{"compound": "Tl2LaTe3", "space_group": "P-3m1", "method": "r2SCAN+rVV10", "energy of formation [eV per atom]": -0.90}